Simulation summary

r2SCAN predicts that Li4RhH4 in I4/m has an incompressibility of 42 GPa.

r2SCAN+rVV10 gives C8H9N3O in P-1 an incompressibility of 14 GPa.

r2SCAN+rVV10 predicts that Y2S3 in C2/m has an incompressibility of 54 GPa.

r2SCAN+rVV10 gives BaBi2O4 in C2/m an incompressibility of 29 GPa.

r2SCAN predicts that Cu2ZnGa in Fm-3m has an incompressibility of 133 GPa.

r2SCAN+U gives SrCrF4 in I4/mcm an incompressibility of 72 GPa.

r2SCAN+U gives Fe2NbV3(PO4)6 in P1 an incompressibility of 137 GPa.

r2SCAN gives YPd6Sb4 in P-6m2 an incompressibility of 122 GPa.

r2SCAN gives Ni2HfSi in P63/mmc an incompressibility of 197 GPa.

r2SCAN+rVV10 gives Y4MgSe7 in Cm an incompressibility of 67 GPa.

r2SCAN predicts that Mg2Rh3Al in Cmmm has an incompressibility of 152 GPa.

r2SCAN gives LaFeAl in C2/m an incompressibility of 56 GPa.

r2SCAN gives VCr in Pm-3m an incompressibility of 136 GPa.

r2SCAN+rVV10 predicts that BaAg2SiTe4 in I222 has an incompressibility of 32 GPa.

r2SCAN predicts that ordered Ba0.5Ca0.5Si in Amm2 has an incompressibility of 39 GPa.

r2SCAN predicts that La2RhPt in Amm2 has an incompressibility of 86 GPa.